1. MgMnN2 (R-3m, No. 166): r2SCAN and HSE06 position of the strongest infrared absorption band 455 1/cm, highest infrared intensity among the vibrational modes 4785 km/mol, total IR intensity 5981 km/mol, highest polar LO phonon frequency 717 1/cm